Simulation summary

Cd2HgSeTe2 in Cmc21, orthorhombic, In_Cd defect, in the growth environment that most promotes this defect / r²SCAN+rVV10 with HSE06 band edges / midgap formation energy: -0.17 eV
SbScSe3 in R3m, rhombohedral, Te_Sb defect, in the growth environment that most promotes this defect / r²SCAN+rVV10 with HSE06 band edges (remark: further charges may be stable) / midgap formation energy: -0.15 eV
Ba2CaTe3 in P-3m1, trigonal, Li_Ca defect, in the growth environment that most promotes this defect / r²SCAN+rVV10 with HSE06 band edges (remark: further charges may be stable) / midgap formation energy: 0.39 eV
GeRhTe in Pbca, orthorhombic, O_Te defect, in the growth environment that most promotes this defect / r²SCAN with HSE06 band edges / midgap formation energy: 2.81 eV
Cu2O4W in P-1, triclinic, Zn_Cu defect, 2i, frac. coords. 0.22 0.7 0.4, growth conditions minimizing the defect's E_form / r²SCAN with HSE06 band edges / midgap formation energy: 1.33 eV
Sr(SCN)2 in C2/c, N vacancy, in equilibrium with the phases into which the crystal would decompose / r²SCAN with HSE06 band edges (remark: further charges may be stable) / midgap formation energy: 3.54 eV
monoclinic NaS2Sb in C2/c, monoclinic, Vac_S defect, in the growth environment that most promotes this defect / r²SCAN with HSE06 band edges / midgap formation energy: 0.83 eV
AgBaFSe in P4/nmm, tetragonal, Vac_F defect, in the growth environment that most promotes this defect / r²SCAN with HSE06 band edges / midgap formation energy: 1.29 eV